Computed values

crystal	system	theory	remark	quadrupole coupling C_Q of ¹⁷O [MHz]	field-gradient asymmetry η
amorphous In-Ga-Zn oxide (In:Ga:Zn = 1:2:1)	O atom (bonded to 1 Ga and 2 Zn; 2.91 Å from the defect) at interstitial H (charge +1; as a hydroxyl; nearest metals Ga at 2.5 Å, Ga at 2.5 Å, In at 2.6 Å, Ga at 2.9 Å and Ga at 3.3 Å)	r2SCAN	such values missed their lab check; a learned potential made the glass	5.22	0.58